Simulation summary

Ga3 N1 O3 in Imm2, no. 44; r²SCAN; magnetic moment per atom: 0.00 μB per atom